At the DFT (LDA) level, the (11-20) surface of ZnSiN2 [P3m1] (4.6 Å film) (remark: doubtful: it includes the strain energy of another functional's geometry) shows a surface energy of 1.67 J/m2.